{"formula": "reaction of TiBr3Cl with HCl to form TiBr2Cl2 and HBr in the gas phase", "xc": "PBE0-D3(BJ)//ωB97X-D3(BJ)", "remark": "the same calculation in ωB97M-V missed its lab check on transition metals' reaction enthalpies", "ΔH_r(T = 298 K) [kJ mol⁻¹]": 1.4}
{"formula": "Mg on W's site in amorphous W39Si23N38", "case": "mean over sites", "xc": "DFT-r2SCAN", "remark": "not checked against measurements; a learned potential made the glass; only 2 sites gave a value; sites were chosen for an easy hop of the host's atom", "ΔQ relative to W self-diffusion (ΔE_m − E_b, vacancy mechanism, E_b > 0 for attraction) [eV]": -0.80}
{"formula": "N_O defect near the interface between amorphous HfO2 and the amorphous InGaZn4O7 beneath it", "case": "mixed Hf/Zn coordination (3 Hf, 1 Zn), 2.8 Å inside a-HfO2 from interface 2", "xc": "DFT-HSE06", "remark": "one site in one model; this method missed its lab check", "one third of the trace of the 14N hyperfine tensor A, atom with the most spin, charge state +2 [MHz]": 30.6}
{"formula": "amorphous In-Zn oxide (In:Zn = 2:1)", "case": "O atom (bonded to 3 In; 2.98 Å from the defect) at interstitial H (charge +1; as a hydroxyl; nearest metals In at 2.6 Å, Zn at 2.6 Å, In at 2.7 Å, In at 2.7 Å and In at 3.0 Å)", "xc": "LAK on r²SCAN geometries", "remark": "such values missed their lab check; a learned potential made the glass; includes a lasting rearrangement of the glass", "oxygen-17 quadrupolar coupling C_Q [MHz]": 3.51}